Calculated properties

formula, case, method, density of states N(E) averaged over approximately E_F ± 0.2 eV [states/eV per atom]
IrO2, "(100) film, about 11 Å thick, with S for the outermost O", PBE, 0.624